Calculated properties

* monoclinic HfO₂, space group P21/c, with Ce substituted on 6.25% of the cation sublattice, clamped to the polar phase's (001) plane at -2% biaxial strain, in its own lowest orientation, one quasi-random Hf30Ce2O64 cell: r²SCAN+rVV10 ρ 10.229 g/cc, effective polar phonon frequency ω_eff 355 cm^-1